DFT results

[DFT-r2SCAN] CuIn intermetallic [P6/mmm]: formation energy = -0.06 eV/atom